formula  symmetry  functional  result
Sc₄AgAu₅  #123  DFT (r2SCAN)  interband ε_2 at 3 eV 9.0; interband ε_2 at 5 eV 8.3
TaP  #109  DFT (r2SCAN)  interband ε_2 at 0.5 eV 39; interband ε_2 at 0.75 eV 28; interband ε_2 at 1 eV 29; interband ε_2 at 1.25 eV 27; interband ε_2 at 1.5 eV 19; interband ε_2 at 2 eV 18
Sr2Au6GaSi  R-3m  DFT (r2SCAN)  interband ε_2 at 3 eV 7.9; interband ε_2 at 5 eV 4.0
LaNi₄Ge₂  #166  DFT (r2SCAN)  interband ε_2 at 0.5 eV 71; interband ε_2 at 0.75 eV 39; interband ε_2 at 1 eV 26; interband ε_2 at 1.25 eV 26; interband ε_2 at 1.5 eV 20; interband ε_2 at 2 eV 14
Y₂NiSb₄  #115  r2SCAN+rVV10  interband ε_2 at 3 eV 11; interband ε_2 at 5 eV 8.9
Ta₄Ga₂CN  #164  DFT (r2SCAN)  interband ε_2 at 3 eV 21; interband ε_2 at 5 eV 8.7
Th₄OsRhTe₂  #10  r2SCAN+rVV10  interband ε_2 at 3 eV 16; interband ε_2 at 5 eV 13
SrLaY₂S₄  #10  DFT (r2SCAN)  interband ε_2 at 3 eV 0.77; interband ε_2 at 5 eV 3.6
La₆Se₅  #12  r2SCAN+rVV10  interband ε_2 at 0.5 eV 78; interband ε_2 at 0.75 eV 43; interband ε_2 at 1 eV 21; interband ε_2 at 1.25 eV 11; interband ε_2 at 1.5 eV 7.5; interband ε_2 at 2 eV 4.7
SrPtZnGe₂  #119  DFT (r2SCAN)  interband ε_2 at 0.5 eV 35; interband ε_2 at 0.75 eV 26; interband ε_2 at 1 eV 19; interband ε_2 at 1.25 eV 12; interband ε_2 at 1.5 eV 7.7; interband ε_2 at 2 eV 12
Y₆Sb₂AsSe₃  #12  r2SCAN+rVV10  interband ε_2 at 3 eV 7.9; interband ε_2 at 5 eV 8.2
TaFeNiIr  Pmmm  DFT (r2SCAN)  interband ε_2 at 3 eV 26; interband ε_2 at 5 eV 10
LaRh₂Zn₄  #136  DFT (r2SCAN)  interband ε_2 at 0.5 eV 32; interband ε_2 at 0.75 eV 39; interband ε_2 at 1 eV 44; interband ε_2 at 1.25 eV 36; interband ε_2 at 1.5 eV 27; interband ε_2 at 2 eV 21
Mg3Pd  P63/mmc  DFT (r2SCAN)  interband ε_2 at 0.5 eV 55; interband ε_2 at 0.75 eV 28; interband ε_2 at 1 eV 22; interband ε_2 at 1.25 eV 15; interband ε_2 at 1.5 eV 8.1; interband ε_2 at 2 eV 9.2
NiIrCuGa  #47  DFT (r2SCAN)  interband ε_2 at 3 eV 11; interband ε_2 at 5 eV 6.9
Ca2YPt4Ga3  P-4m2  DFT (r2SCAN)  interband ε_2 at 3 eV 8.5; interband ε_2 at 5 eV 6.9
MgCuAg₂  #119  DFT (r2SCAN)  interband ε_2 at 0.5 eV 34; interband ε_2 at 0.75 eV 23; interband ε_2 at 1 eV 7.8; interband ε_2 at 1.25 eV 4.0; interband ε_2 at 1.5 eV 2.5; interband ε_2 at 2 eV 1.2
NbPdP₂  #62  DFT (r2SCAN)  interband ε_2 at 3 eV 16; interband ε_2 at 5 eV 13
Mg₃Rh₂Pt  #164  DFT (r2SCAN)  interband ε_2 at 0.5 eV 35; interband ε_2 at 0.75 eV 22; interband ε_2 at 1 eV 15; interband ε_2 at 1.25 eV 14; interband ε_2 at 1.5 eV 20; interband ε_2 at 2 eV 16
TiNiAs  #62  DFT (r2SCAN)  interband ε_2 at 3 eV 14; interband ε_2 at 5 eV 8.8
Ba₂PdCuP₂  #187  DFT (r2SCAN)  interband ε_2 at 0.5 eV 8.5; interband ε_2 at 0.75 eV 5.0; interband ε_2 at 1 eV 14; interband ε_2 at 1.25 eV 6.8; interband ε_2 at 1.5 eV 4.7; interband ε_2 at 2 eV 6.9
Sr₂Au₂SbP  #187  r2SCAN+rVV10  interband ε_2 at 0.5 eV 5.5; interband ε_2 at 0.75 eV 7.0; interband ε_2 at 1 eV 4.6; interband ε_2 at 1.25 eV 5.4; interband ε_2 at 1.5 eV 5.1; interband ε_2 at 2 eV 15
WPt  Amm2  DFT (r2SCAN)  interband ε_2 at 0.5 eV 80; interband ε_2 at 0.75 eV 60; interband ε_2 at 1 eV 54; interband ε_2 at 1.25 eV 41; interband ε_2 at 1.5 eV 38; interband ε_2 at 2 eV 34
Ti₆BAs₂  #189  DFT (r2SCAN)  interband ε_2 at 0.5 eV 42; interband ε_2 at 0.75 eV 43; interband ε_2 at 1 eV 43; interband ε_2 at 1.25 eV 36; interband ε_2 at 1.5 eV 30; interband ε_2 at 2 eV 23